Calculated properties

Q: What does PBEsol on HSE06 geometries give for a Cl–Ca defect pair (Cl_O–Ca_Zr) in monoclinic O2Zr (charge 0, spin 1/2, on the O site with 3 Zr at a mean 2.09 Å, about C1 symmetry, nucleus: O with 3 Zr at 2.06 to 2.18 Å, 2.44 Å from the atom with the most spin) (remark: this charge is never the stable one; the sign means little, as η is near 1)?
A: The quadrupole coupling eQVzz/h of ¹⁷O is -1.77 MHz.

Task: estimate the binary-encounter-Bethe (BEB) theory on Hartree-Fock orbitals with an ωB97M-V threshold result for gaseous Cu(nacnac)(OH2) (name: aqua(N,N'-dimethyl-2,4-pentanediiminato)copper) (remark: not checked against measurements).
Answer: peak total electron-impact ionization cross section 26.6 Å² and electron energy at the peak of the ionization cross section 84 eV

Q: What does HSE06 give for Zn hopping between interstitial positions in zinc-blende AsB (path: the lowest for long-range travel, charge +2) (remark: not checked against measurements)?
A: The lowest principal value of the saddle's elastic dipole less the ground state's orientation average (positive if it expands the crystal) is -3.3 eV, the middle principal value of the saddle's elastic dipole less the ground state's orientation average (positive if it expands the crystal) is 5.4 eV and the highest principal value of the saddle's elastic dipole less the ground state's orientation average (positive if it expands the crystal) is 5.4 eV.

Q: What does harmonic transition-state theory on r2SCAN+rVV10//rev-vdW-DF2 give for the elementary step H2* → 2H* on Mo(110) in the presence of 4.5 N(CH3)2* per nm² (slab area 1.12 × 10⁻¹⁴ cm² per cell) (remark: the same calculation in rev-vdW-DF2 missed its lab check on clean surfaces' barriers; the layer rearranges into a higher form than its reference, and a lower one may exist; any barrier to entering the layer is left out; no saddle, as the path falls straight to the products)?
A: The log10 of the reaction probability per collision from the gas (300 °C, if the layer doesn't block it) is -0.2.

Q: What does rev-vdW-DF2 give for an ordered monolayer of the thiol C12H26S (R-SH → RS* + ½ H2, R = dodecyl) on bare Co(0001) (3.81 molecules per nm², 1 per cell) (remark: this kind of calculation missed its lab check)?
A: The monolayer thickness (from the uncoated surface's top atom to the molecules', not counting H) is 11.8 Å.

Task: estimate the BEEF-vdW on rev-vdW-DF2 geometries result for an ordered monolayer of the carboxylic acid C12H24O3 (R-COOH → RCOO* + ½ H2, R = 11-hydroxyundecyl) on clean Pt(111) (3.75 molecules/nm², 1 per cell) (remark: not checked against measurements).
Answer: reaction energy per molecule (from the uncoated surface and the gas, negative if favourable) -0.70 eV and work function of the uncoated surface 5.92 eV

Q: What does HSE06 give for interstitial O near the Al2O3/As-terminated In0.5Ga0.5As(001) interface (0.0 Å into the amorphous Al2O3 from interface 1, the upper As-terminated (001) face of In0.5Ga0.5As against Al2O3, bonded to 2 Al + 1 Ga at charge 0, bonded to 2 Al at charge -2) (remark: one site in one model; one charge is only metastable; the glass itself may hold the carrier; the defect moves or rebonds away from this site; this method missed its lab check)?
A: The transition level above valence band of In0.5Ga0.5As (0/-2) is 0.99 eV, the transition level below conduction band of In0.5Ga0.5As (0/-2) is -0.47 eV, the transition level above valence band of amorphous Al2O3 (0/-2) is 5.06 eV and the transition level below conduction band of amorphous Al2O3 (0/-2) is 0.38 eV.

Task: estimate the HSE06 result for Hf on Al's site next to a vacancy of Al in θ-Al2O3 (C2/m) (in its lowest form at each charge) (remark: the spin is unsure; the supercell may bias an open shell's anisotropy; not checked against measurements).
Answer: change in formation energy at a hydrostatic volume change of -1.5% (charge 0) 128 meV, change in formation energy at a hydrostatic volume change of +1.5% (charge 0) -130 meV, change in formation energy at -2% biaxial strain in the (001) plane (charge 0) 250 meV, change in formation energy at +2% biaxial strain in the (001) plane (charge 0) -362 meV, change in formation energy at -1% strain under uniaxial stress along [100] (charge 0) 198 meV and change in formation energy at +1% strain under uniaxial stress along [100] (charge 0) -193 meV

Q: What does RPBE on r2SCAN geometries give for K diffusion via vacancies in C2SiTi3 (P6_3/mmc) (replacing silicon, with a silicon-site vacancy as its partner) (remark: not checked against measurements)?
A: The solute-vacancy binding energy (positive if they attract) is -0.05 eV.

Q: What does HSE06-D3(BJ)//r2SCAN+rVV10 give for the reaction GaCl3(CO)* + CO(g) → GaCl3(CO)2* at a top Ga atom (originally bonded to 3 O) on clean β-Ga2O3(010) surface (periodic surface cell, 1.37 nm² in area) (remark: not checked against measurements; a state may be metastable; the surface is metastable, as it has a lower form)?
A: The reaction energy of the ligand's uptake is 0.14 eV.

Q: What does r2SCAN+rVV10 give for the band of the antisymmetric Mo-O stretch of O bonded to Hf and Mo (2 modes per cell) at the reacting site before the step O-MoO2Cl* + H2O → O-MoO2(OH)* + HCl (earlier: MoO2Cl2 binds at O-H and loses Cl as HCl) on hydroxylated m-HfO2(-111) surface (OH coverage: 2.3 nm⁻² terminal, 2.3 nm⁻² bridging) (computational cell 1.3 nm² in area) (remark: not checked against measurements)?
A: The infrared intensity (per cell, field normal to the surface) is 22 km/mol.

Task: estimate the TASK on r2SCAN+rVV10 geometries result for a shorted capacitor of polar (Pca21) ZrO2 (001) between Ti(0001) electrodes (8 cation planes thick, hcp Ti strained to fit the film, abrupt single-domain model, polarization counted from cubic fluorite) (remark: the same calculation in r2SCAN+rVV10 missed its lab check; includes any change in the interface's bonding).
Answer: change in the electron barrier on polarization switching (pointing away from the electrode minus toward it) 0.39 eV

Q: What does r2SCAN give for Hf on Si's site next to Si on N's site in β-Si3N4 (P63/m) (charge +3, on the N site with 3 Si at 1.73 to 1.74 Å, atom: N with 4 Si at 1.85 to 1.87 Å, 4.5 Å from the defect) (remark: the vacancy's electrons may be shared out unevenly)?
A: The Bader charge of N (ground state) is -2.34 e and the change in the Bader charge of N (from the perfect crystal) is -0.03 e.

Task: estimate the DD-RSH-CAM result for Ba on Sn's site in Zn2SnO4 (P4122) (remark: the host's gap may be too wide).
Answer: transition level above valence band (0/-1) 2.63 eV, transition level below conduction band (0/-1) 2.15 eV, transition level above valence band (-1/-2) 3.03 eV and transition level below conduction band (-1/-2) 1.75 eV

Q: What does ωB97M-V/SMD//B3LYP-D4 with no outer waters give for the aqueous species Sn(NH3)(OH)(H2O)2⁺ (distorted seesaw, singlet)?
A: The HOMO energy is -9.320 eV, the LUMO energy (may be a diffuse state) is 0.691 eV, the continuum solvation energy is -285.5 kJ/mol and the dipole moment (about the center of mass) is 1.93 D.

Task: estimate the PBEsol result for rutile TiO2 codoped with 1 Be_Ti and 2 Sb_Ti per 16 f.u. (energetically most favorable arrangement found, stress-free (P1), referred to the ideal rutile cell with a ≤ b) (remark: the same calculation in r2SCAN+rVV10 missed its lab check; the rutile cell is partly reconstructed; the rutile cell can't hold a distortion that may lower it; the cell is polar, so this may be a frozen ferroelectric's response; undoped rutile TiO2 comes out much too soft).
Answer: soft-mode frequency along a 73 cm-1, soft-mode frequency along b 73 cm-1, soft-mode frequency along c 61 cm-1, soft-mode share of the ionic permittivity along a 0.32, soft-mode share of the ionic permittivity along b 0.31 and soft-mode share of the ionic permittivity along c 0.60

Task: estimate the r2SCAN result for an O atom (bonded to 2 Ga and 2 Zn; 3.35 Å from the defect) at interstitial H (charge -1; as H on metal; nearest metals Ga at 1.6 Å, Zn at 1.8 Å, Ga at 3.0 Å, Ga at 3.1 Å and Ga at 3.2 Å) in Ga-Zn-O in the amorphous phase (Ga:Zn at. ratio 2:1) (remark: such values missed their lab check; a learned potential made the glass; usually not the lowest form at this charge; includes a lasting rearrangement of the glass).
Answer: quadrupole coupling C_Q of ¹⁷O -2.85 MHz and field-gradient asymmetry η 0.80

Q: What does LDA give for Ba-doped, O-deficient tetragonal Hf0.25Zr0.75O2 (P42/nmc) with Ba on 3.12% of cation sites and compensating vacancies on 1.56% of O sites (σ = 0, single SQS configuration, Zr24Hf7BaO63) (remark: the same calculation in r2SCAN+rVV10 missed its lab check)?
A: The energy relative to the polar Pca21 phase is 14.7 meV per formula unit.

Task: estimate the r2SCAN on r2SCAN+rVV10 geometries result for reacted C2H4 (split into C2H2 (on Ta) and 2 × H (on Ta)) on bare Ta(110) (coverage 0.81 per nm²) (remark: other products may be lower).
Answer: work function with the adsorbate 4.55 eV

Task: estimate the rev-vdW-DF2 result for the reaction Al(CH3)Cl2* → AlCl2* + CH3* on Al/Cu-terminated θ-CuAl2(101).
Answer: Al-C distance in the transition state (breaking bond) 2.04 Å, magnitude of the transition state's imaginary frequency (rigid slab) 76 cm-1, net Bader charge on the adsorbate in the transition state -0.24 e and zero-point correction to the forward barrier -0.02 eV

Q: What does r2SCAN with semicore states give for an In atom (bonded to 5 O at 2.07 to 2.37 Å) in In-Zn-O in the amorphous phase (In:Zn at. ratio 5:1) (quenched sample no. 4, free of defects) (remark: such values missed their lab check, which had only other elements; a learned potential made the glass)?
A: The quadrupole coupling C_Q of ¹¹⁵In is -207 MHz.

Task: estimate the PBEsol result for monolayer NbOFCl in the NbOI2 structure with alternating Cl and F bridges and metal–metal dimers across the Cl bridges (high-symmetry nonpolar form, relaxed lattice) (remark: not checked against measurements).
Answer: energy relative to the polar form 11.43 meV per 8-atom cell

Task: estimate the harmonic transition-state theory on RPBE//rev-vdW-DF2 result for fluorine-assisted abstraction BH3* + F* → BH2* + HF* on Ru(0001) precovered with 11.8 F per nm² (slab area 1.02 × 10⁻¹⁴ cm² per cell) (remark: an adsorbed state may be short-lived; only an estimate, as no saddle converged).
Answer: log10 of the backward rate constant in s⁻¹ (300 °C, per site at unit coverages) -11.3

Q: What does r2SCAN+rVV10 give for rock salt AlN with As on 4.17% of the anion sites (fully relaxed Al48N46As2 supercell) (remark: not checked against measurements)?
A: The lattice constant a is 4.101 Å.